Computed values

MS2 run on TaO (tantalum(II) oxide) (space group Fm-3m, #225) finished: ΔEf = -0.95 eV/atom
SevenNet-0 (machine-learned potential) run on Ag4Cu4Ge (space group I4/mmm, #139) finished: ΔEf = 0.10 eV/atom
MACE-MPA-0 (machine-learned potential) run on CaAgAsO4 (space group I-4, #82) finished: ΔEf = -1.72 eV/atom
LAK run on Li4Cs2Br3Cl3 (space group I222, #23) finished: ΔEf = -2.08 eV/atom
PBEsol run on NiNbGe (space group P4/nmm, #129) finished: ΔEf = -0.52 eV/atom
WC run on Pb4STe3 (space group R-3m) (remark: doubtful: it includes the strain energy of another functional's geometry) finished: ΔEf = -0.40 eV/atom
optB88-vdW run on Ga2InAlN2As2 (space group Pm, #6) (remark: doubtful: it includes the strain energy of another functional's geometry) finished: ΔEf = -0.33 eV/atom
r2SCAN run on Y2O3 (yttrium sesquioxide) (space group R-3c, #167) finished: ΔEf = -3.89 eV/atom; vs expt.: Y2O3 (Ia-3): formation enthalpy -1906.7 kJ/mol
r2SCAN run on Ca2AlGeP (space group P21/m) finished: ΔEf = -0.90 eV/atom
RPA@r²SCAN run on MoTa (space group Fd-3m, #227) finished: ΔEf = -0.10 eV/atom
r2SCAN run on Al3CaSr2 (space group P4/mmm, #123) finished: ΔEf = -0.15 eV/atom
LDA run on ZnCu2SiS2Se2 (space group Fmm2, #42) finished: ΔEf = -0.54 eV/atom
PET-OMat-S (machine-learned potential) run on TiMoSi3C5 (space group P3m1, #156) finished: ΔEf = 0.03 eV/atom
rVV10 run on Sr2TeBr2 (space group R-3m) finished: ΔEf = -2.14 eV/atom
PBEsol run on GaSnCsCl6 (space group P312, #149) finished: ΔEf = -1.33 eV/atom
HSE06 run on Pd2La2PNO2 (space group P4mm, #99) (remark: doubtful: this method may have relaxed the cell to another structure than the given one) finished: ΔEf = -1.67 eV/atom
SevenNet-l3i5 (machine-learned potential) run on YNi2Ge (space group R-3m) finished: ΔEf = -0.60 eV/atom
MACE-MPA-0 (machine-learned potential) run on Zn2SiO4 (space group Fd-3m) finished: ΔEf = -2.05 eV/atom; vs expt.: Zn2SiO4 (R-3): formation enthalpy -1636.7 kJ/mol (298 K)
r²SCAN+rVV10 run on MgPbCdO2ICl (space group Cm) finished: ΔEf = -1.62 eV/atom
HSE06 run on Ga2NiCa (space group Cmcm, #63) (remark: doubtful: it includes the strain energy of another functional's geometry) finished: ΔEf = -0.52 eV/atom
LDA run on AuAgY2 (space group Fm-3m, #225) finished: ΔEf = -0.66 eV/atom
HSE06 run on Cu2YLa (space group P4/mmm, #123) (remark: doubtful: it includes the strain energy of another functional's geometry) finished: ΔEf = -0.19 eV/atom
r2SCAN run on MnCo4Tl2In (space group Pmmm) (remark: doubtful) finished: ΔEf = 0.36 eV/atom
PET-OMat-S+D3(BJ) (machine-learned potential) run on CdLi2SiSe4 (space group I-4, #82) finished: ΔEf = -0.82 eV/atom